Calculated properties

When Ba2In2O5 in P4/mmm is calculated with r²SCAN, the electron effective mass is 0.22 m_e.

We ran r²SCAN on monoclinic ZrTl2Cl4Br2 in C2/m and found that its electron effective mass is 1.84 m_e.

When monoclinic silver(I) metaphosphate in C2/m is calculated with HISS+SOC, the electron effective mass is 0.52 m_e.

When GaAl3P3Sb in P3m1 is calculated with MS2, the electron effective mass is 0.18 m_e.

We ran TASK on Cs2Al2P2S in C2/m and found that its electron effective mass is 0.41 m_e.

When tetragonal Au2RbCs in P4/mmm is calculated with OFR2, the electron effective mass is 0.25 m_e.

When Sc2InAlN4 in P3m1 is calculated with r²SCAN, the electron effective mass is 0.32 m_e.

When AgGa2AsSe2 in I-4m2 is calculated with HSE, the electron effective mass is 0.09 m_e.

We ran WC on monoclinic AlKSeS in C2 and found that its electron effective mass is 0.33 m_e.

When hexagonal BeKSb in P-6m2 is calculated with r²SCAN, the electron effective mass is 0.45 m_e.

When monoclinic Sn2Ge4Se2Te3S in Cm is calculated with r²SCAN, the electron effective mass is 0.20 m_e.

We ran TPSS on ScTlS2 in R-3m and found that its electron effective mass is 0.78 m_e.

We ran r²SCAN+D3(BJ) on KMg4As3 in R-3m (remark: doubtful) and found that its electron effective mass is 0.34 m_e.

We ran r²SCAN on trigonal ZrHf4S5Se5 in P3m1 and found that its electron effective mass is 0.69 m_e.

We ran GGA-PBEsol on Al3GaGeSb2Te in Cm and found that its electron effective mass is 0.14 m_e.

When YInN2 in I-42d is calculated with r²SCAN, the electron effective mass is 0.38 m_e.